crystal & space group & case & functional & remark & result \\
\hline
O vacancy with added N near the amorphous SiO₂/amorphous InGaZnO₄ interface & - & distance from interface 2 into the amorphous InGaZnO₄: 1.2 Å & HISS & one site in one model; the glass itself may hold the carrier; includes a wider rearrangement of the stack; the same calculation in HSE06 missed its lab check & (+3/+2) charge transition level above the VBM of amorphous InGaZnO₄ 0.32 eV \\
amorphous indium gallium zinc oxide with an atomic ratio of In:Ga:Zn = 1:2:1 & - & metal with the most spin at interstitial H (charge 0; with a neutral H atom or a hole on O) & HSE06 on r2SCAN geometries & a learned potential made the glass; the isotropic part lacks core polarization; such forms are almost never the stable ones; some sites aren't minima in HSE06; some sites ionize in HSE06 & isotropic ⁶⁷Zn hyperfine coupling (mean over 7 sites where that is Zn) -20.0 MHz; isotropic ⁶⁷Zn hyperfine coupling (lowest of 7 sites where that is Zn) -46.0 MHz; isotropic ⁶⁷Zn hyperfine coupling (highest of 7 sites where that is Zn) 35.0 MHz; scatter (1σ) of the isotropic ⁶⁷Zn hyperfine coupling (over 7 sites where that is Zn) 28 MHz \\
hydroxylated w-ZnO(0001) with a bridging OH coverage of 5.6 nm⁻² & - & Ga atom (in C2H6Ga; bonded to 2 C, and to 2 O of the surface) of the adsorbed product of the step O-H* + GaMe3 → O-GaMe2* + CH4, coverage 0.92 × 10¹⁴ cm⁻² & HSE06 ΔSCF on r2SCAN+rVV10 geometries & not checked against measurements; the slab has an unscreened polarization field; the product may have lower forms & Ga 2p3/2 core-level shift (CLS) from gallium coordinated to 3 C in an isolated GaMe3 molecule -3.44 eV \\
cubic GaSb (gallium antimonide) & F4̄3m & Shockley partial of 90° character, Burgers vector 1/6⟨112⟩, line along ⟨110⟩, glide plane (111), core structure: glide set, with the double-period reconstruction, dipole array with cores 21 Å apart & r²SCAN & not checked against measurements & length of the most compressed Ga-Sb bond, Sb core 2.60 Å; d_max(Ga–Sb) at the Sb core 2.78 Å; homonuclear Sb-Sb bond length, Sb core 2.91 Å \\
subsurface S interstitial in Al₃Sc(111) (Al/Sc termination) & - & 1.1 S atoms/nm², lowest-energy site within 2.15 Å below the surface & BEEF-vdW on rescaled rev-vdW-DF2 geometries & the same calculation in rev-vdW-DF2 missed its lab check on pure metals; metastable, as a structure with a displaced host atom lies over 1 eV lower & absorption energy (S referenced to gas-phase H₂S − H₂, negative = exothermic) 0.63 eV; relative energy (on-surface sulfur taken as zero) 2.76 eV \\
gaseous Pt(OH)⁻ & - & singlet, anion of: hydroxoplatinum & B2GP-PLYP-D3(BJ)//ωB97X-D3(BJ) & - & triplet energy relative to the singlet (without ZPE) 0.56 eV \\
pair of neutral P and Ge atoms in vacuum & - & state: lowest found, energy reference: free atoms & scalar-relativistic MP2 & not checked against measurements & interatomic potential at 1.1 Å 47.46 eV; interatomic potential at 1.2 Å 30.39 eV; interatomic potential at 1.3 Å 18.60 eV; interatomic potential at 1.4 Å 10.48 eV; interatomic potential at 1.5 Å 5.002 eV; interatomic potential at 1.6 Å 1.419 eV \\
clean (0001) facet of Ru & - & reaction Hf(NMe2)4 → C8H23HfN4* + H* (by C-H scission; Hf(NMe2)4 = tetrakis(dimethylamido)hafnium) at a full inhibitor layer of C6H6 (bound by C6H6 → C6H6*; 2.5 per nm²), A = 1.57 nm², P = 10 Pa & transition-state theory on r2SCAN+rVV10 & not checked against measurements; includes a rearrangement of the surface; the inhibitors move aside, over an unknown barrier; with estimated vibrations & Arrhenius activation energy at 250 °C, relative to the adsorbed state 1.60 eV; log₁₀ of the Arrhenius prefactor for the surface reaction starting from the adsorbed state, in s⁻¹, at 250 °C 8.6; log10[k(250 °C)/s⁻¹] for the adsorbed precursor state reacting -6.8; log10 of the backward rate constant (s⁻¹) at 250 °C 2.8; decadic logarithm of the reaction probability per incident molecule at 250 °C -18.8 \\